We ran LAK on r²SCAN geometries on an O atom (bonded to 1 In, 1 Ga and 2 Zn; 3.97 Å from the defect) at interstitial H (charge +1; as a hydroxyl; nearest metals In at 2.6 Å, In at 2.7 Å, In at 2.8 Å, In at 2.9 Å and Ga at 3.1 Å) in non-crystalline In–Ga–Zn oxide with [In]:[Ga]:[Zn] = 4:2:3 (remark: such values missed their lab check; a learned potential made the glass) and found that its ¹⁷O quadrupolar coupling constant C_Q is -2.27 MHz.
When an O atom (neighbours Ga at 1.81 Å (which has 4 O), Zn at 1.96 Å (5 O), In at 2.11 Å (6 O)) in non-crystalline In–Ga–Zn oxide with [In]:[Ga]:[Zn] = 1:3:6 (defect-free, quenched sample 6, 1 eV broadening, energy scale calibrated to ZnO's measured peak) is calculated with LAK with a full core hole on r²SCAN geometries (remark: not checked against measurements; a learned potential made the glass), the cross section at the 1st of 3 maxima in the O K-edge NEXAFS spectrum is 0.98 Mb, the σ_abs at O K-edge peak 2 of 3 is 0.64 Mb and the σ_peak (O K-edge XAS, peak 3 of 3) is 0.29 Mb.
We ran DFT-PBEsol on a single Ti adatom on hydroxylated monoclinic HfO2(-111), with 2.3 terminal OH and 2.3 bridging OH per nm² (including any reaction with the surface) (remark: the same calculation in r2SCAN+rVV10 missed its lab check; may include a change of the surface itself; it reacts with the surface, and a lower structure may well be missing) and found that its −E_ads, relative to the free atom (positive for stable adsorption) is 2.91 eV.
When Al-site Mg paired with Al-site Zn (Mg_{Al}–Zn_{Al}) in corundum (alumina) (charge +1, spin 3/2, about C1 symmetry) is calculated with DD-PBE0 on HSE06 geometries, the total aluminum spin population is -0.06 electrons, the total magnesium spin population is 0.01 electrons, the total oxygen spin population is 2.92 electrons and the total zinc spin population is 0.14 electrons.
We ran transition-state theory on rev-vdW-DF2//r²SCAN+rVV10 on the etch step (*O)3SiCl + HCl(g) + H2O(g) → (*O)2SiCl2 + *OH + H2O(g) (HCl breaking the Si-O back bond, with H2O as the proton's relay) on chlorine-covered α-cristobalite SiO2(101) at 4.9 Cl atoms/nm² (1.63 nm² cell) (remark: r2SCAN+rVV10 missed its lab check on barriers; the products lie above the transition state) and found that its log10 of the rate constant in s⁻¹ for passage from the adsorbed state through the TS at 25 °C is -16.1, its log10 of the rate constant in s⁻¹ for passage from the adsorbed state through the TS at 250 °C is -4.6 and its log10 of the rate constant in s⁻¹ for passage from the adsorbed state through the TS at 600 °C is 1.4.
We ran PBE0-D3(BJ)/SMD//B3LYP-D4 on the water-mediated scission of the Si–O bond in the silicon model cluster Si(SiH3)3–OH in the aqueous phase (3 further explicit waters, in pure water, a second alternative to the lowest path found, associative path) (remark: this method missed its lab check) and found that its Gibbs free energy of activation ΔG‡ at 25 °C for the greatest climb from the reactants or any previously reached minimum is 97.8 kJ mol⁻¹.
When adsorbed Co atom (Co_ad) on free-standing monolayer 1T-HfS2 is calculated with DFT-HSE06 (remark: such sites, shapes and spins missed their lab check), the net spin magnetic moment (q = +2) is 3 μ_B, the shortest Co–S bond length, charge state +2 is 2.27 angstrom, the height of the Co atom above the outermost atomic plane (q = +2) is 0.99 angstrom, the Bader (QTAIM) charge of the Co atom, q = +2 is 1.07 e, the net spin magnetic moment (q = +1) is 2 μ_B and the shortest Co–S bond length, charge state +1 is 2.26 angstrom.
We ran RPBE//rev-vdW-DF2 on N2H4 adsorbed on Mo(110) precovered with 1.1 PhMe per nm² (1.75 nm² cell) (remark: the same calculation in rev-vdW-DF2 missed its lab check on clean surfaces) and found that its surface binding energy of the adsorbate, E_b (negative if bound) is -0.71 eV.
When an In atom (bonded to 5 O; 3.70 Å from the defect) at interstitial H (charge -1; as a hydroxyl; nearest metals Ga at 2.5 Å, In at 2.6 Å, In at 2.7 Å, Zn at 2.8 Å and In at 2.8 Å) in amorphous In-Ga-Zn oxide (In:Ga:Zn = 3:1:1) is calculated with DFT-r2SCAN (remark: such values missed their lab check, which had only other elements; a learned potential made the glass; it may ionize in a larger cell; metals trap two of the electrons, and in HSE06 such forms are almost never as stable as charge +1), the ¹¹⁵In quadrupolar coupling constant C_Q is 219 MHz and the quadrupolar asymmetry is 0.54.
We ran rev-vdW-DF2//r²SCAN+rVV10 on the removal of one surface atom as CCl4(g) on 4H-SiC(0001), with one H on each top Si atom, after replacing 9.2 H per nm² by Cl (0.98 nm² cell) (remark: not checked against measurements; a rebuilt layer, which a real surface needn't reach; an upper bound; on the hexagonally stacked one of this polytype's two terraces) and found that its ΔE_removal at the most favorable site found, with any ligands drawn from the surface is 11.98 eV.
When Ga-site Ce (Ce_{Ga}) in CuAu-I AlAs2Ga (an ordered alloy) is calculated with r²SCAN with HSE06 band edges (remark: not checked against measurements), the upper limit of the stable charge-state range is 1 e and the lowest stable net charge is 0.00 e.
When a single N atom on free-standing monolayer 1H-WS2 with two S vacancies, one per face, as close together as possible is calculated with r²SCAN+rVV10 (remark: r2SCAN+rVV10 missed the one such barrier measured; bonds of the sheet break open), the E(TS) − E(sheet) − E(free atom) for passage through the sheet is -6.05 eV, the transition-state energy for passing through the sheet, relative to ½ N2 is -1.27 eV and the energy relative to an adatom on the pristine sheet, at the transition state for passing through is -5.14 eV.
When the decomposition of chemisorbed or physisorbed SiClF3 to surface-bound SiF3 and Cl on Si/Ti-terminated Ti5Si3(0001) is calculated with RPBE//rev-vdW-DF2 (remark: the program warned about an electronic state), the E_a from the adsorbed reactant is 0.32 eV and the E_a,app (from the gas-phase reactant) is -0.48 eV.
We ran DFT-PBEsol on wurtzite ZnO with Ce on 4.17% of the cation sites and compensating vacancies on 4.17% of the cation sites (stress-free, one quasi-random Zn44Ce2O48 cell, uniform polarization reversal through the layered hexagonal structure) (remark: not checked against measurements; includes an atom's hop to another site) and found that its ΔE_sw (switching barrier) is 126.9 meV per formula unit, its ΔE between final and initial polarization states, E_final − E_initial, with dopants kept on their original sites is 8.7 meV per formula unit and its spontaneous polarisation along c, taken as half the switched charge is 88.8 μC/cm².
When an O vacancy holding one H (charge 0; as H on metal; the missing O was bonded to 2 In, 1 Ga and 1 Zn; nearest metals Zn at 1.7 Å, Ga at 1.9 Å, In at 2.3 Å, In at 2.6 Å and In at 3.9 Å) in low-density non-crystalline InGaZnO4 (mass density 5.24 g/cm³) is calculated with DFT-HSE06 (remark: not checked against measurements; a learned potential made the glass), the energy relative to the average of the two neighboring charge states (positive if this form is never stable) is 1.09 eV.
We ran rev-vdW-DF2 on an ordered monolayer of the phosphonic acid C11H26NO3P (R-PO(OH)2 → RPO3H* + H*, R = 11-aminoundecyl, H* on a surface anion) on uncoated AlN(10-10) substrate (4.32 molecules per nm², 2 per cell) (remark: protons moved, so the layer isn't quite the equation's product; the molecules pull a cation off the surface, and may etch it) and found that its count of tail torsion angles in the gauche state is 0 per cell, its average number of bonds anchoring the adsorbate to the surface is 3 per molecule and its average O–Al bond length (molecule–surface) is 1.83 angstrom.